Mn4AuGeC2 (space group P-6m2) by r2SCAN → plasma frequency ω_p 2.18 eV, square root of the mean-square Fermi velocity 2.10 ×10⁵ m/s, bulk resistivity × electron mean free path 26.6 ×10⁻¹⁶ Ω m², lowest free-carrier plasma energy 1.53 eV, ω_p,max 2.44 eV, ρλ product along the best axis 21.9 ×10⁻¹⁶ Ω m²
SrMgAg2Al2 (space group P-3m1) by r2SCAN → plasma frequency ω_p 5.39 eV, square root of the mean-square Fermi velocity 8.11 ×10⁵ m/s, bulk resistivity × electron mean free path 14.9 ×10⁻¹⁶ Ω m², lowest free-carrier plasma energy 2.14 eV, ω_p,max 6.42 eV, ρλ product along the best axis 10.8 ×10⁻¹⁶ Ω m²
HfAu2Zn (space group P4/mmm) by r2SCAN → plasma frequency ω_p 6.53 eV, square root of the mean-square Fermi velocity 8.22 ×10⁵ m/s, bulk resistivity × electron mean free path 9.88 ×10⁻¹⁶ Ω m², lowest free-carrier plasma energy 5.38 eV, ω_p,max 7.04 eV, ρλ product along the best axis 8.44 ×10⁻¹⁶ Ω m²
Ce5Y3N8 (space group R-3m) by r2SCAN → plasma frequency ω_p 1.71 eV, square root of the mean-square Fermi velocity 1.52 ×10⁵ m/s, bulk resistivity × electron mean free path 35.0 ×10⁻¹⁶ Ω m², lowest free-carrier plasma energy 1.34 eV, ω_p,max 1.87 eV, ρλ product along the best axis 28.8 ×10⁻¹⁶ Ω m²
MgNiPtGa (space group I-4m2) by r2SCAN → plasma frequency ω_p 6.41 eV, square root of the mean-square Fermi velocity 8.74 ×10⁵ m/s, bulk resistivity × electron mean free path 11.3 ×10⁻¹⁶ Ω m², lowest free-carrier plasma energy 5.09 eV, ω_p,max 8.45 eV, ρλ product along the best axis 6.67 ×10⁻¹⁶ Ω m²
Zr4Ni (space group P-1) by r2SCAN → plasma frequency ω_p 2.30 eV, square root of the mean-square Fermi velocity 2.00 ×10⁵ m/s, bulk resistivity × electron mean free path 20.2 ×10⁻¹⁶ Ω m², lowest free-carrier plasma energy 1.95 eV, ω_p,max 2.63 eV, ρλ product along the best axis 15.9 ×10⁻¹⁶ Ω m²
Mg4Co (space group Ibam) by r2SCAN → plasma frequency ω_p 4.70 eV, square root of the mean-square Fermi velocity 6.91 ×10⁵ m/s, bulk resistivity × electron mean free path 17.9 ×10⁻¹⁶ Ω m², lowest free-carrier plasma energy 4.33 eV, ω_p,max 5.11 eV, ρλ product along the best axis 14.9 ×10⁻¹⁶ Ω m²
Ti4AsN3 (space group P63/mmc) by r2SCAN → plasma frequency ω_p 2.79 eV, square root of the mean-square Fermi velocity 3.22 ×10⁵ m/s, bulk resistivity × electron mean free path 22.5 ×10⁻¹⁶ Ω m², lowest free-carrier plasma energy 2.76 eV, ω_p,max 2.85 eV, ρλ product along the best axis 22.4 ×10⁻¹⁶ Ω m²
AuBi2As (space group R3m) by r2SCAN+rVV10 → plasma frequency ω_p 6.01 eV, square root of the mean-square Fermi velocity 9.48 ×10⁵ m/s, bulk resistivity × electron mean free path 14.1 ×10⁻¹⁶ Ω m², lowest free-carrier plasma energy 5.49 eV, ω_p,max 6.92 eV, ρλ product along the best axis 11.5 ×10⁻¹⁶ Ω m²
NiCu2Au (space group Pmmm) by r2SCAN → plasma frequency ω_p 5.77 eV, square root of the mean-square Fermi velocity 6.58 ×10⁵ m/s, bulk resistivity × electron mean free path 9.98 ×10⁻¹⁶ Ω m², lowest free-carrier plasma energy 5.54 eV, ω_p,max 6.19 eV, ρλ product along the best axis 8.93 ×10⁻¹⁶ Ω m²
BaY2Se3 (space group P-3m1) by r2SCAN+rVV10 → plasma frequency ω_p 4.07 eV, square root of the mean-square Fermi velocity 6.47 ×10⁵ m/s, bulk resistivity × electron mean free path 20.5 ×10⁻¹⁶ Ω m², lowest free-carrier plasma energy 3.42 eV, ω_p,max 4.36 eV, ρλ product along the best axis 17.9 ×10⁻¹⁶ Ω m²
Sr2Ag3AuSn4 (space group P-4m2) by r2SCAN → plasma frequency ω_p 5.20 eV, square root of the mean-square Fermi velocity 8.36 ×10⁵ m/s, bulk resistivity × electron mean free path 15.7 ×10⁻¹⁶ Ω m², lowest free-carrier plasma energy 4.41 eV, ω_p,max 5.55 eV, ρλ product along the best axis 13.7 ×10⁻¹⁶ Ω m²
Ba5AgSi2 (space group I4/mcm) by r2SCAN → plasma frequency ω_p 1.76 eV, square root of the mean-square Fermi velocity 2.65 ×10⁵ m/s, bulk resistivity × electron mean free path 45.2 ×10⁻¹⁶ Ω m², lowest free-carrier plasma energy 1.68 eV, ω_p,max 1.90 eV, ρλ product along the best axis 40.7 ×10⁻¹⁶ Ω m²
Zr5Ge2As (space group I4/mcm) by r2SCAN → plasma frequency ω_p 2.61 eV, square root of the mean-square Fermi velocity 2.80 ×10⁵ m/s, bulk resistivity × electron mean free path 21.8 ×10⁻¹⁶ Ω m², lowest free-carrier plasma energy 1.79 eV, ω_p,max 2.94 eV, ρλ product along the best axis 17.5 ×10⁻¹⁶ Ω m²
BaSr4In (space group P4/mmm) by r2SCAN → plasma frequency ω_p 2.19 eV, square root of the mean-square Fermi velocity 4.70 ×10⁵ m/s, bulk resistivity × electron mean free path 58.0 ×10⁻¹⁶ Ω m², lowest free-carrier plasma energy 0.42 eV, ω_p,max 2.66 eV, ρλ product along the best axis 40.1 ×10⁻¹⁶ Ω m²
Ca2Cu7In12 (space group P-3) by r2SCAN → plasma frequency ω_p 4.43 eV, square root of the mean-square Fermi velocity 6.84 ×10⁵ m/s, bulk resistivity × electron mean free path 18.4 ×10⁻¹⁶ Ω m², lowest free-carrier plasma energy 3.98 eV, ω_p,max 5.22 eV, ρλ product along the best axis 13.8 ×10⁻¹⁶ Ω m²
Sc2Ni5GaB2 (space group P4/mbm) by r2SCAN → plasma frequency ω_p 3.71 eV, square root of the mean-square Fermi velocity 3.09 ×10⁵ m/s, bulk resistivity × electron mean free path 12.1 ×10⁻¹⁶ Ω m², lowest free-carrier plasma energy 3.07 eV, ω_p,max 4.73 eV, ρλ product along the best axis 8.48 ×10⁻¹⁶ Ω m²
Ti4NiZn5 (space group P4/mmm) by r2SCAN → plasma frequency ω_p 4.15 eV, square root of the mean-square Fermi velocity 4.25 ×10⁵ m/s, bulk resistivity × electron mean free path 12.8 ×10⁻¹⁶ Ω m², lowest free-carrier plasma energy 2.94 eV, ω_p,max 4.63 eV, ρλ product along the best axis 10.2 ×10⁻¹⁶ Ω m²
SrPd2Bi2 (space group C2/m) by r2SCAN+rVV10 → plasma frequency ω_p 4.41 eV, square root of the mean-square Fermi velocity 6.94 ×10⁵ m/s, bulk resistivity × electron mean free path 17.9 ×10⁻¹⁶ Ω m², lowest free-carrier plasma energy 4.21 eV, ω_p,max 4.68 eV, ρλ product along the best axis 16.6 ×10⁻¹⁶ Ω m²
Zr7Rh2Pt2 (space group Imm2) by r2SCAN → plasma frequency ω_p 2.34 eV, square root of the mean-square Fermi velocity 2.16 ×10⁵ m/s, bulk resistivity × electron mean free path 22.5 ×10⁻¹⁶ Ω m², lowest free-carrier plasma energy 1.50 eV, ω_p,max 3.38 eV, ρλ product along the best axis 12.1 ×10⁻¹⁶ Ω m²
Au2AgIn (space group Fm-3m) by r2SCAN → plasma frequency ω_p 8.47 eV, square root of the mean-square Fermi velocity 13.9 ×10⁵ m/s, bulk resistivity × electron mean free path 9.55 ×10⁻¹⁶ Ω m²
ScHfFeIr (space group F-43m) by r2SCAN → plasma frequency ω_p 3.74 eV, square root of the mean-square Fermi velocity 5.32 ×10⁵ m/s, bulk resistivity × electron mean free path 19.8 ×10⁻¹⁶ Ω m²
Au3GaSi (space group Cmcm) by r2SCAN → plasma frequency ω_p 4.08 eV, square root of the mean-square Fermi velocity 6.44 ×10⁵ m/s, bulk resistivity × electron mean free path 21.2 ×10⁻¹⁶ Ω m², lowest free-carrier plasma energy 3.11 eV, ω_p,max 5.31 eV, ρλ product along the best axis 14.4 ×10⁻¹⁶ Ω m²
Sc3GaAl (space group Cmcm) by r2SCAN → plasma frequency ω_p 3.06 eV, square root of the mean-square Fermi velocity 3.94 ×10⁵ m/s, bulk resistivity × electron mean free path 22.5 ×10⁻¹⁶ Ω m², lowest free-carrier plasma energy 2.50 eV, ω_p,max 3.32 eV, ρλ product along the best axis 20.0 ×10⁻¹⁶ Ω m²